{"compound": "ordered Si0.875Ge0.125", "space_group": "P-43m, no. 215", "method": "PBEsol", "calculated density [g/cm3]": 2.734, "nearest-neighbor distance averaged over all atoms [Å]": 2.364, "unit-cell edge length a [Å]": 5.468, "mean nearest-neighbour (NN) distance of germanium for a coordination number of 4 [Å]": 2.395, "mean nearest-neighbour (NN) distance of silicon for a coordination number of 4 [Å]": 2.364}